Computed values

Calculations on a neutral Al-on-Cu antisite (site 1 of 3) in η2-AlCu in C2/m (30-atom cell, Al-rich) with PBEsol (remark: doubtful: it includes the strain energy of another functional's geometry) yield a formation energy of 0.56 eV.
Calculations on a V_{Si}[0] center in monoclinic In2Si2O7 (indium disilicate) in C2/m, monoclinic (33-atom host supercell, chemical potentials taken from the elemental phases) with PBEsol (remark: doubtful: it includes the strain energy of another functional's geometry) yield a formation energy of 15.62 eV.
With PBE, we obtain for a neutral N vacancy in TaNbCN in R3m (28-atom cell, from the pure elements) a formation energy of 1.25 eV.
Calculations on a V_{C}[0] center (site 1 of 4) in trigonal C4MoSi3 in P3m1, trigonal (32-atom host supercell, chemical potentials taken from the elemental phases) with PET-OMAD-S (machine-learned potential) yield a formation energy of 0.58 eV.
With MACE-MPA-0 (machine-learned potential), we obtain for a neutral O vacancy (4-fold site) in ScBiO2S in P-6m2 (30-atom cell, from the pure elements) a formation energy of 3.73 eV.
With PET-MAD-S 1.6 (machine-learned potential), we obtain for a B_{i}[0] center in rhombohedral C5Ti8 in R-3m, rhombohedral (Ti-rich environment, 26 atoms per supercell) a formation energy of -0.61 eV.
Calculations on a V_{Te}[0] center (next to 3 Mn and 1 Zn) in rhombohedral MnTe2Zn in R3m, rhombohedral (28-atom host supercell, chemical potentials taken from the elemental phases) with PBEsol (remark: not the ground state) yield a formation energy of 3.13 eV.
With SevenNet-l3i5 (machine-learned potential), we obtain for a V_{Te}[0] center (site 1 of 2) in trigonal SSeSn2Te2 in P3m1, trigonal (24-atom host supercell, chemical potentials taken from the elemental phases) (remark: doubtful: it includes the strain energy of another functional's geometry) a formation energy of -0.22 eV.
With PBE+D3(BJ), we obtain for a V_{Se}[0] center in 2H-molybdenum diselenide (Mo-rich environment, 24 atoms per supercell) a formation energy of 2.14 eV.
Calculations on a Se_{Te}[0] center in monoclinic Pd2Se3Te in Pc, monoclinic (24-atom host supercell, chemical potentials taken from the elemental phases) with r2SCAN+rVV10 (remark: doubtful: it includes the strain energy of another functional's geometry) yield a formation energy of 0.04 eV.
With PBE, we obtain for a neutral Ru-on-Si antisite in FeSi-type RuSi in P213 (32-atom cell, Si-rich) a formation energy of 4.21 eV.
Calculations on a Ga_{i}[0] center in rhombohedral CGa2S in R3m, rhombohedral (28-atom host supercell, chemical potentials taken from the elemental phases) with PW91 (remark: doubtful: it includes the strain energy of another functional's geometry) yield a formation energy of 4.39 eV.
Calculations on a V_{N}[0] center in rhombohedral Ga3NO3 in R-3m, rhombohedral (28-atom host supercell, chemical potentials taken from the elemental phases) with RPBE (remark: doubtful: it includes the strain energy of another functional's geometry) yield a formation energy of 3.05 eV.
Calculations on a Li_{As}[0] center in rhombohedral AsBiLi2O6 in R3, rhombohedral (40-atom host supercell, chemical potentials taken from the elemental phases) with PBE yield a formation energy of 6.51 eV.
Calculations on a V_{Ge}[0] center in a sheet of GeSb2SeTe3 (28-atom host supercell, chemical potentials taken from the elemental phases) with r2SCAN (remark: doubtful: it includes the strain energy of another functional's geometry) yield a formation energy of 1.08 eV.
With MACE-MPA-0 (machine-learned potential), we obtain for a V_{Ga}[0] center in cubic Ga4MgO8Zn in F-43m, cubic (28-atom host supercell, chemical potentials taken from the elemental phases) a formation energy of 8.98 eV.